tetragonal TiAl3 (101) grown on cubic CdTe (110) / r2SCAN+rVV10 (remark: this method failed a lab check: work of separation) / interfacial work of separation 1.47 J/m²
Ni(001) on ZrO2(001) (tetragonal zirconia structure) / r2SCAN+rVV10 with HSE06 band edges / Φ_Bn 1.35 eV; vs experiment: Ni on ZrO2: Schottky barrier for electrons 3.2 eV (ALD film on (100) Si, internal photoemission)
Pmn21 Cu2MgSiS4(010) on R-3m Ca2PI(0001) / r2SCAN+rVV10 with HSE06 band edges / band offset VBM(film) − VBM(substrate) -0.26 eV / band offset CBM(film) − CBM(substrate) 0.52 eV
VB2 on ZnO(000-1) / r2SCAN with HSE06 band edges (remark: this method failed its lab check) / Φ_Bn 0.29 eV / Φ_Bp 2.20 eV
tetragonal Cu2CdSnTe4 (101) on top of tetragonal SnO2 (110) / r2SCAN+rVV10 with HSE06 band edges / band offset VBM(film) − VBM(substrate) 2.89 eV / band offset CBM(film) − CBM(substrate) 0.55 eV
rhombohedral PdCoO2 (01-12)/cubic KBr (100) Schottky contact / r2SCAN+rVV10 with HSE06 band edges (remark: this method failed a lab check: a barrier's change between two metals on one substrate) / Φ_Bn 2.79 eV / Φ_Bp 2.73 eV
interstitial H at the TiN(111)/GaN(10-10) interface, 0.76×10¹⁴ per cm² / r²SCAN (remark: an idealized interface; this method failed its lab check on Si and Ge) / change in electron barrier height upon doping -0.02 eV
crystalline Hf3TiN4/Al2O3, with 7 interfacial O atoms per nm² / r²SCAN (remark: a learned potential made the glass) / work function of the metal surface exposed by separating the interface 4.973 eV
tetragonal ZnP2 (001) on top of tetragonal AlInP2 (001) [zincblende (100)] / r2SCAN+rVV10 with HSE06 band edges / band offset VBM(film) − VBM(substrate) -0.12 eV / band offset CBM(film) − CBM(substrate) -0.18 eV
cubic Li2AgSb (110) grown on orthorhombic GeSe (100) / r2SCAN+rVV10 / interfacial work of separation 0.59 J/m² / shortest nearest-neighbor distance across the interface 2.53 Å / interfacial dipole shift 0.17 eV
hexagonal Ti (10-11) grown on cubic VFeSb (110) / r2SCAN+rVV10 / shortest nearest-neighbor distance across the interface 2.36 Å / interfacial dipole shift -0.02 eV
W with Ti in solid solution (800 K) / r²SCAN / intergranular segregation free energy -0.013 eV / strongest segregation energy -0.035 eV / solute misfit volume -0.501 Å3